## bare Si(100), with buckled dimers (p(2×2)), one impact of a neutral 25 eV C atom, incident along the normal, aimed at a point 0.1 Å from the highest Si atom, on a line that passes 0.10 Å from Si at the top and 1.82 Å from Si 1.4 Å below the top, slab at 0 K, at the moment of the greatest force on the projectile
RPBE on r²SCAN geometries results
remark: not checked against measurements; one trajectory, not a mean
E_pot − E_pot(slab at rest, projectile at ∞): 17.54 eV